DFT results

In4P2AsSb (P3m1); DFT-r2SCAN; atomic volume: 28.7 Å³ per atom
RbK2LuBr6 (R3); DFT-r2SCAN (remark: doubtful: two programs disagree under PBEsol); calculated smallest valence-to-conduction band gap at the same k-point: 5.252 eV